Simulation summary

Pb substituting for In (site 3 of 6) in In6AsSb5 (P1) (1 in 18) was studied in GGA-PBEsol (remark: doubtful), where its substitution energy equals 0.73 eV.
Ge_{S} (site 1 of 8) in AsS2 (P21, monoclinic) (1 in 16) was studied in DFT-LDA (remark: doubtful: it includes the strain energy of another functional's geometry), where its substitution energy equals 1.67 eV.
I_{Te} (site 1 of 3) in Hg2SeTe (P3m1, trigonal) (1 in 9) was studied in N12, where its substitution energy equals 0.03 eV.
Within rVV10, Sb substituting for Ge (site 4 of 4) in Ge4SSe3 (P21) (1 in 16) is found to have a substitution energy of 0.79 eV.
Within MACE-MPA-0 (machine-learned potential), Al substituting for Zn in KZnSb (P-6m2) (1 in 8) is found to have a substitution energy of 0.57 eV.
Within r2SCAN+SOC, Te substituting for Se in Y4AsP2Se (P2/m) (1 in 4) (remark: doubtful: it includes the strain energy of another functional's geometry) is found to have a substitution energy of 1.28 eV.
Within r2SCAN meta-GGA, Cs_{K} in K2Pt (Fm-3m, cubic) (1 in 16) is found to have a substitution energy of -0.07 eV.
Ca_{Sc} (9-fold site) in Sc4N2Te3 (Pnma, orthorhombic) (1 in 16) was studied in r2SCAN meta-GGA, where its substitution energy equals 1.35 eV.
Lu_{Y} (next to 12 Si) in Y2RhSi3 (P63/mmc, hexagonal) (1 in 8) was studied in HSE06 hybrid DFT (remark: doubtful: it includes the strain energy of another functional's geometry), where its substitution energy equals 0.33 eV.
Ir_{Rh} in RhAl3 (P42/mnm, tetragonal) (1 in 8) was studied in LAK (remark: doubtful: it includes the strain energy of another functional's geometry), where its substitution energy equals -0.26 eV.
Pb substituting for Ge in GeI2 (P63mc) (1 in 8) was studied in DFT-LDA (remark: doubtful: it includes the strain energy of another functional's geometry), where its substitution energy equals -0.64 eV.
Within r2SCAN meta-GGA, P_{O} (4-fold site) in K2Al2O3F2 (C2/m, monoclinic) (1 in 12) is found to have a substitution energy of 6.64 eV.
Within GGA-PBEsol, Mo substituting for Si in FeSi2 (P4/mmm) (1 in 16) is found to have a substitution energy of 1.92 eV.
Si_{Al} (site 2 of 2) in InAlSb2 (R3m, rhombohedral) (1 in 8) was studied in r2SCAN+rVV10, where its substitution energy equals 1.67 eV.
Within GGA-PBEsol, F substituting for O in Sc3ZnO (P63/m) (1 in 6) is found to have a substitution energy of 1.68 eV.
Sb_{Zn} in BeZnS2 (Pna21, orthorhombic) (1 in 8) was studied in MACE-MPA-0 (machine-learned potential), where its substitution energy equals 3.04 eV.
A vanadium-on-silver substitution in wurtz-stannite Ag2CdGeS4 (1 in 8) was studied in MACE-MPA-0 (machine-learned potential), where its substitution energy equals 0.01 eV.
Within GGA-PBEsol, Cl_{Se} in HfGeSe (P4/nmm, tetragonal) (1 in 16) (remark: doubtful) is found to have a substitution energy of 0.56 eV.
Within PET-OMAD-S (machine-learned potential), Ru_{Al} in PdAl2 (Fm-3m, cubic) (1 in 32) is found to have a substitution energy of 2.35 eV.
Zn_{Al} (next to 6 Al and 8 Ni) in PtNi2CuAl4 (P4mm, tetragonal) (1 in 16) was studied in r2SCAN meta-GGA, where its substitution energy equals 0.80 eV.
Within rVV10, Sb_{Se} (site 1 of 7) in TaMo3Se7Te (P1, triclinic) (1 in 14) is found to have a substitution energy of 1.77 eV.
In_{Mg} in MgZr3Ti2 (P4/mmm, tetragonal) (1 in 4) was studied in HSE06 hybrid DFT (remark: doubtful: it includes the strain energy of another functional's geometry), where its substitution energy equals -0.81 eV.
Within r2SCAN meta-GGA, C substituting for N in Ba2NH (R3m) (1 in 7) is found to have a substitution energy of 3.62 eV.
Ba_{Rb} in Rb2NiF5 (P4/mmm, tetragonal) (1 in 8) was studied in rMS-RPBEl (remark: doubtful: it includes the strain energy of another functional's geometry), where its substitution energy equals -3.74 eV.
La_{Mg} in MgCd3Zn2O6 (Pm, monoclinic) (1 in 4) was studied in SevenNet-0 (machine-learned potential), where its substitution energy equals -2.00 eV.
Sn_{Ga} in MAX-phase Ta2GaC (1 in 8) was studied in optB88-vdW (remark: doubtful: it includes the strain energy of another functional's geometry), where its substitution energy equals 1.09 eV.
Li_{Nb} in Mg3Nb6O11 (P-3m1, trigonal) (1 in 12) was studied in GGA-PBEsol, where its substitution energy equals 1.06 eV.
Rb_{Ba} (7-fold site) in Ba2MgAs2 (Cmc21, orthorhombic) (1 in 12) was studied in r2SCAN+rVV10, where its substitution energy equals 2.49 eV.
Pt_{Ni} in Ru3IrNiAl5 (P4mm, tetragonal) (1 in 4) was studied in optB88-vdW (remark: doubtful: it includes the strain energy of another functional's geometry), where its substitution energy equals -0.79 eV.
Within GGA-PBEsol, Pd substituting for Cr (6-fold site) in C14 TiCr2 (P63/mmc) (1 in 24) is found to have a substitution energy of -0.09 eV.
Within r2SCAN meta-GGA, Sb_{Ti} in Li2Ag2TiS4 (I-42m, tetragonal) (1 in 4) is found to have a substitution energy of 5.88 eV.
Hf_{Ca} in Ba2CaMg3 (P4/mmm, tetragonal) (1 in 4) was studied in HSE06 hybrid DFT, where its substitution energy equals 1.50 eV.